First-principles data

ScAl (Pm-3m), In migration by the vacancy mechanism, starting from In on Sc's site and a vacancy of Sc, whose lowest pair has In moved to Al's site | DFT (r2SCAN) (remark: this method missed its lab check; the whole cell distorts, so it may depend on the cell's size; an upper bound) | Q at fixed vacancy concentration 1.34 eV
otherwise H-passivated C(110) diamond surface, reaction Cl* + H* → HCl(g) (recombinative desorption) at two bonded surface atoms (C-Cl and C-H), 1.07 nm² supercell | transition-state theory on rev-vdW-DF2//r²SCAN+rVV10 (remark: r2SCAN+rVV10 missed its lab check on barriers; a higher saddle may lie on the way; the products lie above the transition state; the saddle may be that of another motion) | log10 of k in 1/s for the activated step at a temperature of 700 °C 5.6 | log10 of k in 1/s for the activated step at a temperature of 900 °C 7.5 | log10 of k in 1/s for the activated step at a temperature of 1100 °C 8.9
AlN:Ca,Ti (8.33 and 8.33 cat%, respectively), layered hexagonal structure with the layers fixed flat, epitaxially strained to the (0001) plane of the wurtzite phase at -2% biaxial strain, single Al40Ca4Ti4N48 SQS | r²SCAN+rVV10 | effective coordination of N atoms 3.1 | average bond distance of N to its bonded neighbors 1.803 Å
Ta_2/ML-MoSe2 (ML = monolayer), no reaction with the surface | r²SCAN+rVV10 (remark: this method missed its lab check; rests on an intact structure that is metastable against reacting with the surface; the program warned about an electronic state; the flat form isn't level) | heaped or upright minus flat-lying energy difference 1.19 eV
diamond-cubic germanium, C_Ge-C_Ge, net magnetization 0 μB (q = 0), 1 μB (q = -1) | DFT (r2SCAN) (remark: the pair isn't bound at some charges; one vibration describes it poorly; such values missed their lab check) | 1D effective phonon energy ħΩ, charge 0, 0/-1 CCD 52 meV | 1D effective phonon energy ħΩ, charge -1, 0/-1 CCD 14 meV
hydroxylated rutile SnO2(110), 4.7 OH_t and 4.7 OH_b per nm², O atom (in CH3O3S; bonded to S, and to Sn of the surface) of the adsorbed product of the step OH* + MeSO3H → O3SMe* + H2O, θ = 0.78 nm⁻² | HSE06 ΔSCF on r²SCAN+rVV10 geometries (remark: not checked against measurements; the product may have lower forms) | ΔBE(O 1s) relative to gas-phase MeSO3H (O bonded to S) -1.06 eV
pristine Mo(110) slab, band of the antisymmetric Mo-C stretch of C bonded to three Mo and O (mixed with the skeletal bend at C bonded to three Mo and O; one mode per cell) at the reacting site after the step W(CO)6 → W(CO)5* + CO*, 1.1 nm² surface cell | r²SCAN+rVV10 (remark: such values missed their lab check in r2SCAN+rVV10; the product may have lower forms) | harmonic frequency ω 319 cm⁻¹
bare (-111) surface of monoclinic HfO2, Se atom (in HSe; bonded to H, and to 2 Hf of the surface) of reacted H2Se (split into HSe (on Hf) and H (on O)), θ = 0.76 nm⁻² | HSE06 ΔSCF on r²SCAN+rVV10 geometries (remark: not checked against measurements; other products may be lower) | Se 3d5/2 binding energy shift relative to Se bonded to 2 H in gas-phase H2Se -2.93 eV